{"compound": "Cu2SnBr6 (copper tin bromide)", "space_group": "R-3", "method": "r2SCAN+rVV10", "lattice thermal conductivity along the a axis at 300 K from the Boltzmann transport equation with r2SCAN [W/(m·K)]": 1.10, "phonon thermal conductivity along b at 300 K from r²SCAN Boltzmann transport calculations [W/(m·K)]": 1.10, "c-axis phonon thermal conductivity κph at T = 300 K (Boltzmann transport equation, r²SCAN meta-GGA) [W/(m·K)]": 0.46, "mean free path above which phonons carry half of the heat at 300 K (Boltzmann transport, r²SCAN) [nm]": 16.5, "r2SCAN-BTE orientationally averaged lattice thermal conductivity at 300 K in the isotopically pure limit [W/(m·K)]": 0.89, "four-phonon contribution to the total scattering rate of heat-carrying phonons at 300 K (BTE, r2SCAN) [%]": 18.6}
{"compound": "MnRhZn6", "space_group": "P4/mmm", "system": "(111) surface", "method": "DFT (r2SCAN)", "E_surf [J m⁻²]": 1.32}
{"compound": "Tb5SbTe5", "space_group": "C2/m", "method": "r2SCAN+rVV10", "V/N [Å³/atom]": 31.5}
{"compound": "MnIrO4 (manganese iridium oxide)", "space_group": "Cmmm", "method": "DFT (r2SCAN)", "crystal density [g cm⁻³]": 8.56, "energy relative to competing phases [meV per atom]": 35, "cohesive energy per atom [eV atom⁻¹]": 5.06, "N(EF) [per eV per atom]": 0.26}